Computed values

trigonal ordered W0.25Mo0.75N in P-3m1, #164, +2% strain applied along the [1-100] axis by LDA -> density of states within about 0.2 eV of the Fermi energy 0.433 states/eV per atom, strain energy 5.580 meV/atom, σ (uniaxial, tension positive) 9.874 GPa
Hf3TaS3Se5, sheet, +2% biaxial strain in its plane by LDA -> density of states within about 0.2 eV of the Fermi energy 0.311 states/eV per atom, strain energy 7.981 meV/atom, mean in-plane 2D stress (positive = tensile) 1.806 N/m